Simulation summary

At the HSE06 hybrid DFT level, the complex formed by a N atom occupying an O lattice site and a Si atom occupying a Hf lattice site in m-HfO2 (charge +2, spin 1/2, on the O site with 3 Hf at a mean 2.08 Å, about C1 symmetry, nucleus: O with 3 Hf at 2.04 to 2.12 Å, 2.61 Å from the atom with the most spin) shows a p-projected spin magnetization within the atom's PAW sphere of 0.016 electrons.

According to HSE06 hybrid DFT, a Ge vacancy in hexagonal GeO2 (charge -3, spin 1/2, about C1 symmetry, nucleus: O with 2 Ge at 1.74 to 1.75 Å, 2.95 Å from the atom with the most spin) (remark: this charge is never the stable one) has a p-projected spin magnetization within the atom's PAW sphere of 0.009 electrons.

At the HSE06 hybrid DFT level, the complex formed by an Al atom occupying a Si lattice site and a C atom occupying a Si lattice site in α-quartz SiO2 (charge +1, spin 1, about C1 symmetry, nucleus: O with 1 Si at 1.66 Å, with the most spin) shows a p-projected spin magnetization within the atom's PAW sphere of 0.720 electrons.

At the HSE06 hybrid DFT level, a Hg atom occupying a Ga lattice site in indium gallium zinc oxide (InGaZnO4) in P2/m (Ga and Zn ordered in rows, charge 0, spin 1/2, about Cs symmetry, nucleus: O with 1 Ga at 1.93 Å, 2 Zn at 2.07 Å and 1 Hg at 2.18 Å, with the most spin) shows a p-projected spin magnetization within the atom's PAW sphere of 0.231 electrons.

According to HSE06 hybrid DFT, Au on Zn's site in wurtzite ZnO in P63mc (charge 0, spin 1/2, about Cs symmetry, nucleus: O with 4 Zn at 1.98 to 2.00 Å, 3.02 Å from the atom with the most spin) has a p-projected spin magnetization within the atom's PAW sphere of 0.027 electrons.

At the HSE06 hybrid DFT level, Ta at an interstitial site in beta-Si3N4 in P6_3/m (charge +2, spin 3/2, about S6 symmetry, nucleus: N with 3 Si at 1.72 to 1.74 Å, 3.28 Å from the atom with the most spin, mean of 6 alike) shows a p-projected spin magnetization within the atom's PAW sphere of 0.012 electrons.

At the HSE06 hybrid DFT level, a C atom occupying an Al lattice site in α-Al2O3 (charge +3, spin 1, about C1 symmetry, nucleus: O with 3 Al at 1.88 to 2.00 Å, with the most spin, mean of 2 alike) shows a p-projected spin magnetization within the atom's PAW sphere of 0.618 electrons.

At the HSE06 hybrid DFT level, a Ge atom occupying a Ti lattice site in anatase (TiO2) (charge +1, spin 1/2, about Cs symmetry, nucleus: O with 1 Ge at 1.97 Å and 2 Ti at 2.09 to 2.30 Å, with the most spin) shows a p-projected spin magnetization within the atom's PAW sphere of 0.700 electrons.

According to HSE06 hybrid DFT, an aluminum–nitrogen divacancy in w-AlN (charge -1, spin 1/2, about Cs symmetry, nucleus: N with 4 Al at 1.85 to 1.91 Å, 1.85 Å from the atom with the most spin, mean of 2 alike, the lower in isotropic coupling's size of 2 such) has a p-projected spin magnetization within the atom's PAW sphere of 0.016 electrons.

At the HSE06 hybrid DFT level, a Na atom occupying an In lattice site in bixbyite In2O3 (charge -1, spin 1/2, on the In site with 6 O at a mean 2.18 Å, about C1 symmetry, nucleus: O with 4 In at 2.13 to 2.25 Å, 2.69 Å from the atom with the most spin) (remark: this charge is never the stable one) shows a p-projected spin magnetization within the atom's PAW sphere of 0.055 electrons.

At the HSE06 hybrid DFT level, a Cu atom occupying a Ga lattice site in β-Ga2O3 in C2/m (charge +1, spin 3/2, on the Ga site with 6 O at a mean 2.00 Å, about Cs symmetry, nucleus: O with 3 Ga at 1.86 to 2.08 Å and 1 Cu at 2.03 Å, 2.03 Å from the atom with the most spin, mean of 2 alike) shows a p-projected spin magnetization within the atom's PAW sphere of 0.111 electrons.

According to HSE06 hybrid DFT, a vacancy of O in HfSiO4 in I41/amd (charge -3, spin 1/2, about Cs symmetry, nucleus: O with 1 Si at 1.63 Å and 2 Hf at 2.12 to 2.25 Å, 3.73 Å from the atom with the most spin, mean of 2 alike) (remark: the state is in doubt) has a p-projected spin magnetization within the atom's PAW sphere of 0.004 electrons.

According to HSE06 hybrid DFT, Mg on Ti's site in tetragonal SrTiO3 in I4/mcm (charge -1, spin 1/2, about C1 symmetry, nucleus: O with 2 Ti at 1.98 to 2.11 Å and 3 Sr at 2.68 to 2.79 Å, 2.38 Å from the atom with the most spin) (remark: this charge is never the stable one; some of the distortion may be the host's own) has a p-projected spin magnetization within the atom's PAW sphere of 0.368 electrons.

At the HSE06 hybrid DFT level, a Ge atom occupying a N lattice site in α-GaN (charge +2, spin 3/2, about C3v symmetry, nucleus: N with 4 Ga at 1.90 to 1.96 Å, 3.32 Å from the atom with the most spin, mean of 3 alike) shows a p-projected spin magnetization within the atom's PAW sphere of 0.052 electrons.

At the HSE06 hybrid DFT level, B on Si's site next to interstitial O in 4H-SiC in P63mc (4H polytype, charge 0, spin 1/2, on the hexagonal site of Si, about C1 symmetry, nucleus: O with 1 B at 1.38 Å and 1 C at 1.44 Å, part of the defect, 2.29 Å from the atom with the most spin) shows a p-projected spin magnetization within the atom's PAW sphere of 0.046 electrons.

According to HSE06 hybrid DFT, an Al atom occupying a Si lattice site in sinoite (Si2N2O) (charge 0, spin 1/2, about C1 symmetry, nucleus: O with 2 Si at 1.61 to 1.64 Å, 2.64 Å from the atom with the most spin) has a p-projected spin magnetization within the atom's PAW sphere of 0.022 electrons.